Calculated properties

With r2SCAN+rVV10, we obtain for interstitial hydrogen near the interface between amorphous SiO2 and monolayer MoS2 (0.4 Å from interface 1 on the monolayer MoS2 side, q = +1: bonded to 1 O, q = -1: bonded to 1 S) (remark: one site in one model; shallow levels aren't counted; its depth differs with its charge) a lowest-energy charge state when the Fermi level lies at the monolayer MoS2 valence-band edge of 1 e and a stable charge state with the Fermi level at the conduction band minimum of monolayer MoS2 of -1 e.

Calculations on sulfur on the oxygen site near the a-HfO2/1L-MoS2 interface (within a-HfO2, 0.9 Å beyond interface 2, first shell of 3 Hf) with HSE06+D3(BJ) (remark: one site in one model; shallow levels aren't counted; a nearby site is lower; a lower state of another sort isn't counted; includes a wider rearrangement of the stack; a more oxidized form may be more stable) yield a lowest-energy charge state when the Fermi level lies at the monolayer MoS2 valence-band edge of 6 e and a stable charge state with the Fermi level at the conduction band minimum of monolayer MoS2 of 0.00 e.

Calculations on an O vacancy near the interface of amorphous Al2O3 on monolayer MoS2 (2.6 Å into the amorphous Al2O3 from interface 2, at a site bonded to 3 Al) with HSE06+D3(BJ) (remark: one site in one model; shallow levels aren't counted; a nearby site is lower; a lower state of another sort isn't counted; a lower structure may be missing) yield a lowest-energy charge state when the Fermi level lies at the monolayer MoS2 valence-band edge of 2 e and a stable charge state with the Fermi level at the conduction band minimum of monolayer MoS2 of 0.00 e.